rev-vdW-DF2 gives the reaction TiBr4* + Al* → TiBr3* + AlBr* on Al-terminated γ-TiAl(110) precovered with 17.5 Al per nm² (slab cell with a surface area of 1.37 nm²) a stretched Ti-Br bond length in the TS geometry (bond breaking) of 3.21 Å, a dTS(Br-Al), forming bond of 2.45 Å, a magnitude of the TS imaginary frequency with the slab atoms held fixed of 61 cm^-1, a Bader charge on the adsorbate in the transition state (net) of -1.24 e and a ΔZPE‡ (forward) of -0.01 eV.